DFT results

formula, space group, case, functional, result
In5GaP2As4, P3m1, "Si substituting for Ga, 1 in 4", r2SCAN, length of lattice vector a 4.232 angstrom; c lattice constant 20.65 angstrom; avg. dopant–NN distance (4 neighbors) 2.424 angstrom; relative change in volume per atom 0.217 %
Ag₃PSe₄, "Pmn2₁, no. 31", "Cr-for-P substitution, substituted fraction x = 1/4", r2SCAN, length of lattice vector a 7.979 angstrom; unit-cell edge length b 7.312 angstrom; c lattice constant 6.700 angstrom; avg. dopant–NN distance (4 neighbors) 2.304 angstrom; relative change in volume per atom 0.240 %